{"compound": "ordered Mg₀.₅Cd₀.₂₅Zn₀.₂₅Se(100) slab", "space_group": "I4̄2m, tetragonal", "system": "slab thickness = 5.9 Å", "method": "HSE06", "electron affinity [eV]": 4.88}
{"compound": "Ga4BP4Sb", "system": "(11-20) film, about 8 Å thick (on the ordered crystal's own axes), with N for the outermost P", "method": "HISS", "electron affinity [eV]": 3.91}
{"compound": "HgBiAs", "system": "(112̄0) surface slab, ~8 Å thick, outermost Hg replaced by Zn", "method": "PBEsol", "electron affinity [eV]": 3.90}
{"compound": "Cs₂Pb₂STe₂(010) slab", "space_group": "C2/m, monoclinic", "system": "slab thickness = 13.1 Å", "method": "GAM", "electron affinity [eV]": 2.16}
{"compound": "Tl₂ZrBr₆", "space_group": "R3̄, rhombohedral", "system": "two-dimensional structure, N = 3 layers", "method": "mTASK", "electron affinity [eV]": 3.27}
{"compound": "Cs2PoCl2Br4", "space_group": "I4/mmm", "system": "(101) surface, 12.5 Å film", "method": "HISS+SOC", "electron affinity [eV]": 4.25}
{"compound": "InB₃N₄(112̄0) slab", "space_group": "P3m1, trigonal", "system": "slab thickness = 4.1 Å", "method": "r2SCAN", "electron affinity [eV]": 4.50}
{"compound": "Sc2Te3", "space_group": "R-3", "system": "(10-10) surface, 8.1 Å film", "method": "r2SCAN", "electron affinity [eV]": 4.58}
{"compound": "Pb₄SnS₂Se₃(112̄0) slab", "space_group": "R3̄m, rhombohedral", "system": "slab thickness = 8.5 Å", "method": "PBEsol", "electron affinity [eV]": 3.61}
{"compound": "LiH₂N", "system": "neutral missing H atom (v_H) in a sheet, periodic cell with 48 atoms", "method": "PBEsol", "electron affinity [eV]": 3.93}
{"compound": "K2Li3Br5", "space_group": "C2/m", "system": "(010) surface, 4.2 Å film", "method": "HSE06", "electron affinity [eV]": 1.79}
{"compound": "SrV₂O₆ (strontium metavanadate)", "space_group": "C2/m, monoclinic", "system": "(010)-oriented surface, slab thickness = 3.6 Å", "method": "HISS+SOC", "electron affinity [eV]": 4.01}
{"compound": "Y3Sc2InN6", "space_group": "C2/m", "system": "(100) surface, 10.0 Å film", "method": "PBEsol", "electron affinity [eV]": 2.48}
{"compound": "CaMg₅Se₆(010) slab", "space_group": "C2/m, monoclinic", "system": "slab thickness = 17.6 Å", "method": "HSE06", "electron affinity [eV]": 3.72}
{"compound": "Ruddlesden-Popper Ba₂ZrO₄(100) slab", "space_group": "I4/mmm, tetragonal", "system": "slab thickness = 8.3 Å", "method": "HSE06", "electron affinity [eV]": 0.82}
{"compound": "Y₂GeCl₂", "system": "two-dimensional structure", "method": "r2SCAN", "electron affinity [eV]": 4.04}
{"compound": "ordered Zr₀.₅Ti₀.₅S₂", "space_group": "P2/m, monoclinic", "system": "two-dimensional structure, 1-layer slab", "method": "rev-vdW-DF2", "electron affinity [eV]": 5.87}
{"compound": "YSc₄N₅(100) slab", "space_group": "I4/m, tetragonal", "system": "slab thickness = 3.6 Å", "method": "HSE06", "electron affinity [eV]": 2.16}
{"compound": "Ti2Fe3Sb2", "space_group": "R3m", "system": "(11-20) surface, 4.2 Å film", "method": "r2SCAN", "electron affinity [eV]": 3.97}
{"compound": "Ga₄NP₂As(010) slab", "space_group": "Cm, monoclinic", "system": "slab thickness = 5.6 Å", "method": "LDA", "electron affinity [eV]": 4.96}
{"compound": "Ca₂PtO₄(100) slab", "space_group": "Pbam, orthorhombic", "system": "slab thickness = 11.4 Å", "method": "HISS+SOC", "electron affinity [eV]": 3.59}
{"compound": "PbTi₂O₅(100) slab", "space_group": "Pmmn, orthorhombic", "system": "slab thickness = 9.3 Å", "method": "HSE12s", "electron affinity [eV]": 2.07}
{"compound": "ordered RbAuSe₀.₅Te₀.₅(010) slab", "space_group": "Amm2, orthorhombic", "system": "slab thickness = 7.0 Å", "method": "HSE06", "remark": "doubtful: the cells may differ in a second way, such as a distortion that only some of them made, so their differences needn't come from the stated change", "electron affinity [eV]": 2.43}
{"compound": "BaAl₂Te₄(100) slab", "space_group": "P4/nbm, tetragonal", "system": "slab thickness = 16.9 Å", "method": "r2SCAN+D3(BJ)", "electron affinity [eV]": 3.56}
{"compound": "NaCa₃Bi₂H(100) slab", "space_group": "Immm, orthorhombic", "system": "slab thickness = 9.2 Å", "method": "r2SCAN", "electron affinity [eV]": 2.49}
{"compound": "SnAt₂", "system": "two-dimensional structure", "method": "r2SCAN+rVV10", "electron affinity [eV]": 3.74}
{"compound": "Ag₃Te(311) slab", "space_group": "Pm3̄m, cubic", "system": "slab thickness = 7.7 Å", "method": "HSE06", "electron affinity [eV]": 4.88}
{"compound": "Mg2HgZn2Te5", "space_group": "Imm2", "system": "(100) surface, 8.9 Å film", "method": "LDA", "electron affinity [eV]": 3.97}
{"compound": "MgV₂Cl₆", "space_group": "C2/m, monoclinic", "system": "two-dimensional structure, N = 2 layers", "method": "LDA", "remark": "not the ground state", "electron affinity [eV]": 3.65}
{"compound": "ScGe₂Sb₃Te₈", "space_group": "Cm, monoclinic", "system": "two-dimensional structure, 1-layer slab", "method": "r2SCAN+rVV10", "remark": "doubtful", "electron affinity [eV]": 4.57}
{"compound": "CdSnS2", "space_group": "P63mc", "system": "(11-20) surface, 9.9 Å film", "method": "r2SCAN", "electron affinity [eV]": 3.71}
{"compound": "GaAlS₃(010) slab", "space_group": "Pnma, orthorhombic", "system": "slab thickness = 5.3 Å", "method": "HSE06", "electron affinity [eV]": 3.83}